The etch step (*Si)SiF3 + Br(g) → *Si• + SiBrF3(g) (Br• breaking the last Si-Si back bond; once the site has reacted with 2 F2) on Si(111) with every top Si atom bearing a single F (1.15 nm² supercell) was studied in r2SCAN+rVV10 (remark: not checked against measurements; an adsorbed atom starts beneath the surface), where its desorption energy of the gaseous reaction product equals 0.41 eV.
Within HSE06-D3(BJ)//r2SCAN+rVV10 with a ωB97M-V cluster correction, the reaction O-SiH(NMe2)2* + H2O → O-Si(NMe2)2(OH)* + H2 (co-reactant's ligand exchange; following O-H* + SiH(NMe2)3 → O-SiH(NMe2)2* + HNMe2; the grafted Si is bonded to one O of the surface) on α-cristobalite SiO2(101) with 4.9 single silanols per nm² (1.63 nm² cell) (remark: not checked against measurements; includes a rearrangement after desorption) is found to have a ΔE for desorption of the volatile product of -0.38 eV.
Within HSE06-D3(BJ)//r2SCAN+rVV10, the etch step (*Ge)GeCl3 + Br(g) → *Ge• + GeBrCl3(g) (Br• breaking the last Ge-Ge back bond; once the site has reacted with 2 Cl2) on Ge(100)-(2×1), with one Cl on each dimer atom (1.28 nm² cell) (remark: not checked against measurements; includes the strain of a crowded layer) is found to have a desorption energy of the gaseous reaction product of 0.43 eV.